r²SCAN+U+rVV10 run on Cs4MnBr6 (R-3c) finished: Br quadrupolar coupling magnitude = 88.3 MHz, highest-frequency Br NQR line = 44.4 MHz